Calculated properties

1. dissociation of adsorbed AlH2Br into AlH2* and Br* on Al-terminated ZrAl3(110) (D0₂₃ structure): harmonic transition-state theory on RPBE//rev-vdW-DF2 log10 of the forward rate constant in s⁻¹ (200 °C) 9.8, log10 of the forward rate constant in s⁻¹ (300 °C) 10.4, log10 of the forward rate constant in s⁻¹ (400 °C) 10.7, log10 of the backward rate constant in s⁻¹ (300 °C, per site at unit coverages) 10.8, log10 of the reaction probability per collision from the gas (300 °C) 0.0
2. the reaction Ni(iPr-amd)* → Ni(CH3CH(CH3)NC(CH3)NC(CH3)CH3)* + H* on Al-terminated Ni2Al3(10-11), iPr-amd: N,N'-diisopropylacetamidinate: harmonic transition-state theory on r²SCAN+rVV10//rev-vdW-DF2 (remark: the same calculation in rev-vdW-DF2 missed its lab check on barriers; the barrier may be too low, as DFT didn't follow the whole path) log10 of the forward rate constant in s⁻¹ (200 °C) -4.1, log10 of the forward rate constant in s⁻¹ (300 °C) -1.2, log10 of the forward rate constant in s⁻¹ (400 °C) 0.8, log10 of the backward rate constant in s⁻¹ (300 °C, per site at unit coverages) -4.1
3. reaction Sc(acac)3* → Sc(acac)2* + acac* on Al/Sc-terminated Al3Sc(111) precovered with 15.3 Al per nm², 2.03 nm² cell, acac: acetylacetonate: harmonic transition-state theory on RPBE//rev-vdW-DF2 (remark: the surface itself rearranges; an adsorbed state may be short-lived; the barrier may be far too high, as the path may not begin at the reactant's lowest pose; DFT didn't follow the whole path; may be too fast, as any rise to the separated fragments isn't counted; the reactant is unbound in this method, so this means little) log10 of the forward rate constant in s⁻¹ (200 °C) 4.7, log10 of the forward rate constant in s⁻¹ (300 °C) 6.3, log10 of the forward rate constant in s⁻¹ (400 °C) 7.5
4. dissociation of adsorbed SiF3CH3 into adsorbed CH3 and SiF3 on Si/Ti-terminated C54-TiSi2(131) (axis setting a < b < c): harmonic transition-state theory on r²SCAN+rVV10//rev-vdW-DF2 (remark: the same calculation in rev-vdW-DF2 missed its lab check on barriers; DFT didn't follow the whole path) log10 of the forward rate constant in s⁻¹ (200 °C) 0.6, log10 of the forward rate constant in s⁻¹ (300 °C) 2.4, log10 of the forward rate constant in s⁻¹ (400 °C) 3.8, log10 of the backward rate constant in s⁻¹ (300 °C, per site at unit coverages) -0.3, log10 of the reaction probability per collision from the gas (300 °C) -6.0
5. the reaction MoOCl4* → MoOCl3* + Cl* on Si-terminated tetragonal MoSi2(112) precovered with 16.9 Si per nm², 1.24 nm² cell: harmonic transition-state theory on r²SCAN+rVV10//rev-vdW-DF2 (remark: the same calculation in rev-vdW-DF2 missed its lab check on clean surfaces' barriers; the surface itself rearranges; the layer rearranges into a lower form than its reference; the layer has a lower arrangement that the search missed; the barrier may be too high, as the path starts above the reactants' lowest state; the saddle has no imaginary mode on a rigid slab; counts from the reactant's rearranged layer; the saddle is mainly another motion than the bond's breaking; may be too fast, as any rise to the separated fragments isn't counted) log10 of the forward rate constant in s⁻¹ (200 °C) 6.9, log10 of the forward rate constant in s⁻¹ (300 °C) 8.1, log10 of the forward rate constant in s⁻¹ (400 °C) 9.0
6. elementary step RuCl2(CO)* → RuCl2* + CO* on RuAl(110) with mixed Al/Ru termination: harmonic transition-state theory on RPBE//rev-vdW-DF2 (remark: the saddle has no imaginary mode on a rigid slab; the saddle is mainly another motion than the bond's breaking) log10 of the forward rate constant in s⁻¹ (200 °C) 10.3, log10 of the forward rate constant in s⁻¹ (300 °C) 10.7, log10 of the forward rate constant in s⁻¹ (400 °C) 11.0, log10 of the backward rate constant in s⁻¹ (300 °C, per site at unit coverages) 5.2
7. splitting of surface-bound N2H4 into surface-bound NH2NH and H on the rhodium (111) surface already carrying 1.9 cyclopentadienyl ligands per square nanometer, periodic surface cell of 1.57 square nanometres: harmonic transition-state theory on RPBE//rev-vdW-DF2 log10 of the forward rate constant in s⁻¹ (200 °C) 2.9, log10 of the forward rate constant in s⁻¹ (300 °C) 4.5, log10 of the forward rate constant in s⁻¹ (400 °C) 5.6, log10 of the backward rate constant in s⁻¹ (300 °C, per site at unit coverages) 4.2
8. HI_ads → H_ads + I_ads on I-precovered Mo(321), with 6.3 × 10^14 I atoms/cm² already on the surface, periodic surface cell of 1.11 square nanometres: harmonic transition-state theory on rev-vdW-DF2 (remark: this method missed its lab check on clean surfaces' barriers; an adsorbed state may be short-lived) log10 of the forward rate constant in s⁻¹ (200 °C) 12.7, log10 of the forward rate constant in s⁻¹ (300 °C) 12.8, log10 of the forward rate constant in s⁻¹ (400 °C) 12.8
9. reaction Ir(EtCp)(chd)* + H* → Ir(chd)* + EtCpH* on Ir(100), EtCpH: 1-ethylcyclopentadiene, chd: 1,3-cyclohexadiene: harmonic transition-state theory on optB88-vdW//rev-vdW-DF2 (remark: the same calculation in rev-vdW-DF2 missed its lab check on barriers; an adsorbed state has a lower form, perhaps behind a barrier; only an estimate, as no saddle converged) log10 of the forward rate constant in s⁻¹ (200 °C, per site at unit coverages) 10.0, log10 of the forward rate constant in s⁻¹ (300 °C, per site at unit coverages) 10.3, log10 of the forward rate constant in s⁻¹ (400 °C, per site at unit coverages) 10.5
10. CH3OH* + Cl* → CH3O* + HCl* on Ru(0001) predosed to 5.9 Cl per nm², periodic surface cell of 1.02 square nanometres: harmonic transition-state theory on optB88-vdW//rev-vdW-DF2 (remark: the same calculation in rev-vdW-DF2 missed its lab check on clean surfaces' barriers; the saddle has no imaginary mode on a rigid slab; the barrier may be too low, as DFT didn't follow the whole path; DFT didn't follow the whole path; the saddle is mainly another motion than the bond's breaking) log10 of the forward rate constant in s⁻¹ (200 °C, per site at unit coverages) -4.6, log10 of the forward rate constant in s⁻¹ (300 °C, per site at unit coverages) -1.6, log10 of the forward rate constant in s⁻¹ (400 °C, per site at unit coverages) 0.4, log10 of the backward rate constant in s⁻¹ (300 °C, per site at unit coverages) 6.5
11. the reaction WOCl4* → WOCl3* + Cl* on Si-terminated tetragonal WSi2(112) precovered with 14.5 Si per nm², 1.24 nm² cell: harmonic transition-state theory on rev-vdW-DF2 (remark: this method missed its lab check on clean surfaces' barriers; the surface itself rearranges; the layer rearranges into a lower form than its reference; the search may have missed a lower arrangement of the layer; the barrier may be too low, as DFT didn't follow the whole path) log10 of the forward rate constant in s⁻¹ (200 °C) 12.0, log10 of the forward rate constant in s⁻¹ (300 °C) 12.1, log10 of the forward rate constant in s⁻¹ (400 °C) 12.1, log10 of the backward rate constant in s⁻¹ (300 °C, per site at unit coverages) 0.8, log10 of the reaction probability per collision from the gas (300 °C) 0.0
12. CHC* dissociation into CH* and C* on the Al-terminated NiAl(100) surface: harmonic transition-state theory on r²SCAN+rVV10//rev-vdW-DF2 (remark: the same calculation in rev-vdW-DF2 missed its lab check on barriers) log10 of the forward rate constant in s⁻¹ (200 °C) -3.2, log10 of the forward rate constant in s⁻¹ (300 °C) -0.4, log10 of the forward rate constant in s⁻¹ (400 °C) 1.6, log10 of the backward rate constant in s⁻¹ (300 °C, per site at unit coverages) -8.7
13. dissociation step *CoH(PF3)3 → *CoH(PF3)2 + *PF3 on the (0001) facet of Co: harmonic transition-state theory on rev-vdW-DF2 (remark: this method missed its lab check on barriers) log10 of the forward rate constant in s⁻¹ (200 °C) 7.5, log10 of the forward rate constant in s⁻¹ (300 °C) 8.4, log10 of the forward rate constant in s⁻¹ (400 °C) 9.0, log10 of the backward rate constant in s⁻¹ (300 °C, per site at unit coverages) 7.0
14. reaction TaCp(CO)4* → TaCp(CO)3* + CO* on N-terminated ε-TaN(10-11): harmonic transition-state theory on RPBE//rev-vdW-DF2 log10 of the forward rate constant in s⁻¹ (200 °C) 10.3, log10 of the forward rate constant in s⁻¹ (300 °C) 11.0, log10 of the forward rate constant in s⁻¹ (400 °C) 11.4, log10 of the backward rate constant in s⁻¹ (300 °C, per site at unit coverages) -1.6, log10 of the reaction probability per collision from the gas (300 °C) 0.0
15. H2* → 2 H* on the (110) facet of Mo3Si, Si-terminated and precovered with 8.9 Cl per nm², periodic surface cell of 1.35 square nanometres: harmonic transition-state theory on RPBE//rev-vdW-DF2 (remark: the saddle has no imaginary mode on a rigid slab; the saddle is mainly another motion than the bond's breaking) log10 of the forward rate constant in s⁻¹ (200 °C) 1.7, log10 of the forward rate constant in s⁻¹ (300 °C) 3.0, log10 of the forward rate constant in s⁻¹ (400 °C) 3.8, log10 of the backward rate constant in s⁻¹ (300 °C, per site at unit coverages) 4.3, log10 of the reaction probability per collision from the gas (300 °C, if the layer doesn't block it) -9.0
16. the reaction cyclo[CH(SiCl)CHCHCHCH]* → (Cp)* + SiCl* on Si/Ti-terminated Ti5Si3(0001): harmonic transition-state theory on optB88-vdW//rev-vdW-DF2 (remark: the same calculation in rev-vdW-DF2 missed its lab check on barriers; the program warned about an electronic state; only an estimate, as no saddle converged) log10 of the forward rate constant in s⁻¹ (200 °C) 13.0, log10 of the forward rate constant in s⁻¹ (300 °C) 13.1, log10 of the forward rate constant in s⁻¹ (400 °C) 13.1, log10 of the backward rate constant in s⁻¹ (300 °C, per site at unit coverages) 3.3
17. SiH2Cl2* → SiHCl2* + H* step on CsCl-type RuSi(110) with Ru/Si termination and a CO precoverage of 6.2 nm⁻², periodic surface cell of 0.97 square nanometres: harmonic transition-state theory on rev-vdW-DF2 (remark: this method missed its lab check on clean surfaces' barriers) log10 of the forward rate constant in s⁻¹ (200 °C) 6.3, log10 of the forward rate constant in s⁻¹ (300 °C) 7.5, log10 of the forward rate constant in s⁻¹ (400 °C) 8.3, log10 of the backward rate constant in s⁻¹ (300 °C, per site at unit coverages) 4.5, log10 of the reaction probability per collision from the gas (300 °C, if the layer doesn't block it) -0.2
18. the reaction PtO(cod)* → PtO* + cod* on Pt(111), cod: 1,5-cyclooctadiene: harmonic transition-state theory on rev-vdW-DF2 (remark: this method missed its lab check on barriers; a much lower path may exist; DFT didn't follow the whole path) log10 of the forward rate constant in s⁻¹ (200 °C) -5.7, log10 of the forward rate constant in s⁻¹ (300 °C) -2.5, log10 of the forward rate constant in s⁻¹ (400 °C) -0.2, log10 of the backward rate constant in s⁻¹ (300 °C, per site at unit coverages) 2.1
19. the reaction CHCHC* → CHC* + CH* on Si-terminated Mo5Si3(110): harmonic transition-state theory on r²SCAN+rVV10//rev-vdW-DF2 (remark: the same calculation in rev-vdW-DF2 missed its lab check on barriers) log10 of the forward rate constant in s⁻¹ (200 °C) 4.8, log10 of the forward rate constant in s⁻¹ (300 °C) 6.3, log10 of the forward rate constant in s⁻¹ (400 °C) 7.3, log10 of the backward rate constant in s⁻¹ (300 °C, per site at unit coverages) 5.4
20. transfer of one hydrogen atom from SiH3Cl* to the surface, leaving SiH2Cl*, on Cl-modified CoSi(100) (Co/Si-terminated, 8.5 preadsorbed Cl/nm²), periodic surface cell of 1.17 square nanometres: harmonic transition-state theory on RPBE//rev-vdW-DF2 (remark: the surface itself rearranges; an adsorbed state may be short-lived; the reactant is unbound in this method, so this means little) log10 of the forward rate constant in s⁻¹ (200 °C) -9.2, log10 of the forward rate constant in s⁻¹ (300 °C) -5.7, log10 of the forward rate constant in s⁻¹ (400 °C) -3.3
21. the reaction NiCp2* → Ni(Cp)* + (Cp)* on Ni/Si-terminated NiSi(010) (axes b < a < c): harmonic transition-state theory on optB88-vdW//rev-vdW-DF2 (remark: the same calculation in rev-vdW-DF2 missed its lab check on barriers; the path may rise further; only an estimate, as no saddle converged) log10 of the forward rate constant in s⁻¹ (200 °C) 2.1, log10 of the forward rate constant in s⁻¹ (300 °C) 3.9, log10 of the forward rate constant in s⁻¹ (400 °C) 5.1, log10 of the backward rate constant in s⁻¹ (300 °C, per site at unit coverages) -15.6, log10 of the reaction probability per collision from the gas (300 °C) 0.0
22. the reaction SiF2N(CH3)2* → SiFN(CH3)2* + F* on Si-terminated ZrSi2(021) (axes c < a < b): harmonic transition-state theory on optB88-vdW//rev-vdW-DF2 (remark: the same calculation in rev-vdW-DF2 missed its lab check on barriers) log10 of the forward rate constant in s⁻¹ (200 °C) -0.2, log10 of the forward rate constant in s⁻¹ (300 °C) 2.0, log10 of the forward rate constant in s⁻¹ (400 °C) 3.6, log10 of the backward rate constant in s⁻¹ (300 °C, per site at unit coverages) 3.7
23. reaction CoCp(CO)2* → Co(CO)2* + (Cp)* on Si-terminated CoSi2(111) precovered with 8.1 H per nm², periodic surface cell of 1.49 square nanometres: harmonic transition-state theory on optB88-vdW//rev-vdW-DF2 (remark: the same calculation in rev-vdW-DF2 missed its lab check on clean surfaces' barriers; the layer has a lower arrangement that the search missed; DFT didn't follow the whole path; may be too fast, as any rise to the separated fragments isn't counted) log10 of the forward rate constant in s⁻¹ (200 °C) 5.9, log10 of the forward rate constant in s⁻¹ (300 °C) 7.2, log10 of the forward rate constant in s⁻¹ (400 °C) 8.0, log10 of the reaction probability per collision from the gas (300 °C, if the layer doesn't block it) 0.0
24. reaction SiHCl3* → SiHCl2* + Cl* on Si-terminated TaSi2(10-12) precovered with 3.9 N(CH3)2 per nm², periodic surface cell of 1.53 square nanometres: harmonic transition-state theory on rev-vdW-DF2 (remark: this method missed its lab check on clean surfaces' barriers; the barrier may be too low, as DFT didn't follow the whole path) log10 of the forward rate constant in s⁻¹ (200 °C) 1.4, log10 of the forward rate constant in s⁻¹ (300 °C) 3.5, log10 of the forward rate constant in s⁻¹ (400 °C) 4.9, log10 of the reaction probability per collision from the gas (300 °C, if the layer doesn't block it) -9.9
25. reaction Al(N(CH3)2)Cl2* → AlCl2* + N(CH3)2* on Al/Cu-terminated η2-CuAl(001) (axes b < c < a): harmonic transition-state theory on RPBE//rev-vdW-DF2 log10 of the forward rate constant in s⁻¹ (200 °C) 1.6, log10 of the forward rate constant in s⁻¹ (300 °C) 3.8, log10 of the forward rate constant in s⁻¹ (400 °C) 5.3, log10 of the backward rate constant in s⁻¹ (300 °C, per site at unit coverages) 9.5, log10 of the reaction probability per collision from the gas (300 °C) -2.0
26. the reaction AlCl3* → AlCl2* + Cl* on Al/Co-terminated CoAl(110) precovered with 17.6 Co per nm², 0.91 nm² cell: harmonic transition-state theory on optB88-vdW//rev-vdW-DF2 (remark: the same calculation in rev-vdW-DF2 missed its lab check on clean surfaces' barriers; an adsorbed state may be short-lived; it may split as it lands; no saddle was found on the path; may be too fast, as any rise to the separated fragments isn't counted; further bonds break past the saddle) log10 of the forward rate constant in s⁻¹ (200 °C) 11.0, log10 of the forward rate constant in s⁻¹ (300 °C) 11.5, log10 of the forward rate constant in s⁻¹ (400 °C) 11.8
27. dissociation step *CH3C(C)(CH3)NH2 → *CH3C(C)CH3 + *NH2 on the (110) facet of W: harmonic transition-state theory on RPBE//rev-vdW-DF2 log10 of the forward rate constant in s⁻¹ (200 °C) 4.4, log10 of the forward rate constant in s⁻¹ (300 °C) 6.0, log10 of the forward rate constant in s⁻¹ (400 °C) 7.2, log10 of the backward rate constant in s⁻¹ (300 °C, per site at unit coverages) 0.0